Simulation summary

We ran PBE on tetragonal Ga2Al3As5 (I-4m2) (under an applied pressure of 6 GPa) and found that its hole effective mass (harmonic mean over directions) is 0.202 m₀.

We ran MACE-MPA-0 (machine-learned potential) on monoclinic TiMo3N4 (P2/m) (biaxially strained by -0.8% in the (100) plane) and found that its average volume per atom is 9.9 Å³ per atom.

We ran PET-OMAD-S (machine-learned potential) on a two-dimensional structure of AlN (uniaxial ε = -0.8% along the shortest lattice translation) and found that its strain-induced change in total energy is 0.945 meV atom⁻¹ and its in-plane uniaxial stress (+ tensile, − compressive) is -0.869 N/m.

We ran PBE on Pt (Fm-3m) and found that its near-Fermi-level density of states (DOS, window half-width ≈ 0.2 eV) is 1.874 states/eV per atom, its mean Fermi velocity ⟨vF⟩ is 4.120 10⁵ m/s, its shear modulus (VRH average) is 53.61 GPa, its polycrystalline Young's modulus (Hill) is 150.1 GPa, its elastic stiffness coefficient c11 is 308.1 GPa and its elastic stiffness coefficient c12 is 221.3 GPa. As measured, Pt (Fm-3m) has a shear modulus of 64 GPa (approximate, sample dependent), a Young's modulus of 172 GPa (in tension), a C11 of 347 GPa (cubic, single crystal, 298 K) and a C12 of 250.7 GPa (fcc, 298 K).

When tetragonal LaLuAl2O6 (I-42m) is calculated with r2SCAN, the average volume per atom is 10.4 Å³ per atom.

We ran HSE06@PBE on double perovskite LiBa2ReO6 (Fm-3m) and found that its calculated minimum vertical band gap is 3.629 eV.

We ran PBEsol on monoclinic SnGe3SSe3 (Pm) and found that its hole effective mass (harmonic mean over directions) is 0.300 m₀.

We ran PBEsol on hexagonal SnC (P63mc) (remark: without LO-TO splitting) and found that its maximum zone-center phonon frequency (no LO-TO splitting) is 650 1/cm.

When hexagonal KSr2AsCl2 (P-6m2) is calculated with PBEsol, the average volume per atom is 30.9 Å³ per atom.

When monoclinic GeSi7 (Cm) is calculated with PET-MAD-S 1.6 (machine-learned potential), the lowest q = 0 optical phonon frequency ν_opt (minus sign if imaginary) is 102.6 1/cm.

We ran PET-OMAD-S (machine-learned potential) on trigonal Sc3Al2BN6 (P3m1) (remark: without LO-TO splitting) and found that its maximum zone-center phonon frequency (no LO-TO splitting) is 1170 1/cm.

We ran r2SCAN on orthorhombic CrZrO3 (Pnma) (remark: not the ground state) and found that its net spin moment is 0.80 μB per atom.